* WSi2 [No. 139], fluorine trapped by the tungsten vacancy, F coordinated by 1 Si, vacancy formation energy included, F from HF releasing H2, removed W referenced to elemental W: r2SCAN (remark: not checked against measurements; vacancy energies converge slowly with the cell's size in this crystal) solution energy (without zero-point energy) 4.30 eV, solution energy (with zero-point energy) 4.25 eV
* a single Mg adatom on bare AlN(10-10): rev-vdW-DF2 (remark: the same calculation in r2SCAN+rVV10 missed its lab check on metal adatoms) adsorption energy from the free atom (negative if bound) -1.324 eV